BaCu2Sn2 [C2/m], compare: mixture by GGA-PBEsol => GGA-PBEsol atomic volume 23.21 A^3/atom, PBEsol formation enthalpy ΔHf at 0 K -0.374 eV per atom
half-Heusler FeTiTe, compare: mixture by GGA-PBEsol => GGA-PBEsol atomic volume 16.32 A^3/atom, PBEsol formation enthalpy ΔHf at 0 K -0.584 eV per atom